DFT results

Hg3Ga2S6 (space group P21); r²SCAN; binding energy of a hydrogen-like donor 12.8 meV; orbital radius of a hydrogen-like donor 36.1 Å; static permittivity that screens a point charge 15.6
SnS2 (tin disulfide) (space group Fd-3m); r²SCAN+rVV10; binding energy of a hydrogen-like donor 44.3 meV; orbital radius of a hydrogen-like donor 13.0 Å; static permittivity that screens a point charge 12.5